First-principles data

With PBEsol (partly with r²SCAN force constants) + T-matrix, we obtain for the Ti$_{\mathrm{C}}$ defect in 3C-SiC (No. 216) (q = +2, off-site relaxation to a geometry resembling Ti_i + neighboring vacancy) (remark: not checked against measurements; the defect's scattering is probably a little low; a weak resonance can come from the cell's size; from a small supercell, whose images affect the defect strongly) a resonance frequency for phonon scattering of 5.1 THz.
With PBEsol (partly with r²SCAN force constants) + T-matrix, we obtain for the Zr$_{\mathrm{Si}}$ defect in Si-I (neutral, Zr relaxed off-center) (remark: not checked against measurements; from a small supercell, whose images affect the defect strongly) a resonance frequency for phonon scattering of 2.4 THz.
With PBEsol (partly with r²SCAN force constants) + T-matrix, we obtain for the Mg$_{\mathrm{i}}$ defect in zinc-blende AlAs (net charge +2 e) (remark: not checked against measurements; the defect's scattering is probably a little low; a weak resonance can come from the cell's size) a resonance frequency for phonon scattering of 4.2 THz.
With HSE06 (partly with r²SCAN force constants) + T-matrix, we obtain for the F$_{\mathrm{C}}$ defect in cubic diamond (C) (neutral charge state with 1 unpaired electron) (remark: not checked against measurements; leaves out scattering by the defect's spin or reorientation; from a small supercell, whose images affect the defect strongly) a resonance frequency for phonon scattering of 9.3 THz.
Calculations on the W$_{\mathrm{B}}$ defect in cubic BN (neutral charge state with 1 unpaired electron) with PBEsol (partly with r²SCAN force constants) + T-matrix (remark: not checked against measurements; leaves out scattering by the defect's spin or reorientation; from a small supercell, whose images affect the defect strongly; the force constants are rough; sensitive to a small gap between the defect's levels) yield a resonance frequency for phonon scattering of 3.5 THz.
With HSE06 (partly with r²SCAN force constants) + T-matrix, we obtain for the Al$_{\mathrm{i}}$ defect in diamond-cubic Ge (net charge +1 e) (remark: not checked against measurements; from a small supercell, whose images affect the defect strongly) a resonance frequency for phonon scattering of 4.3 THz.
With HSE06 (partly with r²SCAN force constants) + T-matrix, we obtain for the Pb$_{\mathrm{Al}}$ defect in wurtzite AlN (net charge -1 e) (remark: not checked against measurements; the defect's scattering is probably a little low; a weak resonance can come from the cell's size) a resonance frequency for phonon scattering of 2.2 THz.
With r²SCAN + T-matrix, we obtain for the Sb$_{\mathrm{B}}$ defect in zinc-blende BP (q = +1, 1 unpaired spin) (remark: not checked against measurements; leaves out scattering by the defect's spin or reorientation) a resonance frequency for phonon scattering of 2.9 THz.
With PBEsol (partly with r²SCAN force constants) + T-matrix, we obtain for Ga on Si's site in β-Si3N4 (P63/m) (charge -1) (remark: not checked against measurements; the defect's scattering is probably a little low; a weak resonance can come from the cell's size; this method makes the pure crystal's conductivity far too high) a resonance frequency for phonon scattering of 4.9 THz.
With PBEsol (partly with r²SCAN force constants) + T-matrix, we obtain for the N$_{\mathrm{i}}$ defect in zinc-blende BAs (net charge -1 e) (remark: not checked against measurements; from a small supercell, whose images affect the defect strongly; rough, as an atom is too loosely held to be harmonic; rough, as it relaxed to another structure than r2SCAN's; that move may be an artifact of one k-point; rough, as its distortion may be an artifact of one k-point) a resonance frequency for phonon scattering of 2.6 THz.
Calculations on the Sc$_{\mathrm{Al}}$ defect in α-Al$_2$O$_3$ (charge-neutral) with PBEsol (partly with r²SCAN force constants) + T-matrix (remark: not checked against measurements) yield a resonance frequency for phonon scattering of 6.0 THz.
Calculations on the Cr$_{\mathrm{Si}}$ defect in zinc-blende Ge$_{0.5}$Si$_{0.5}$ (No. 216) (ordered configuration, charge state 0, spin S = 2/2) with PBEsol (partly with r²SCAN force constants) + T-matrix (remark: not checked against measurements; leaves out scattering by the defect's spin or reorientation; from a small supercell, whose images affect the defect strongly; the real, disordered material conducts heat much less well) yield a resonance frequency for phonon scattering of 2.0 THz.